The band of the antisymmetric C-H stretch of CH2 bonded to C and N (mixed with the antisymmetric C-H stretch of CH3 bonded to N; the lower in wavenumber of 2 such; one mode per cell) at the reacting site after the step Hf(NEtMe)4 → Hf(NEtMe)3* + NEtMe* on bare α-quartz SiO2(0001), closed by siloxane bridges (1.4 nm² cell) was studied in r2SCAN+rVV10 (remark: the product may have lower forms), where its mean length of the stretching bonds equals 1.101 Å, its Cartesian force constant between the bond's two atoms (along the bond) equals 27.5 eV/Å² and its share of the named motion in the band equals 72 %.
Within rev-vdW-DF2, the band of the Si-H stretch of SiH bonded to three Si (2 modes per cell) at the reacting site after the step N-H* + MoO2Cl2 → N-MoO2Cl* + HCl on Si(100)-(2×1) with coadsorbed NH$_2$ and H (one pair per dimer, all NH$_2$ along one edge of the dimer row) (1.2 nm² cell) (remark: the product may have lower forms) is found to have a mean length of the stretching bonds of 1.504 Å.
Within PBEsol, the band of the Si-C stretch of CH3 bonded to Si (mixed with the skeletal bend at Si bonded to C and three N; rock of CH3 bonded to Si; the lower in wavenumber of 2 such; one mode per cell) at the reacting site after the step N-H* + SiMe2(NMe2)2 → N-SiMe(NMe2)2* + CH4 on β-Si$_3$N$_4$(0001) surface terminated with 6.0 NH$_2$ and 6.0 NH per nm² (1.5 nm² cell) (remark: the product may have lower forms) is found to have a mean length of the stretching bonds of 1.873 Å.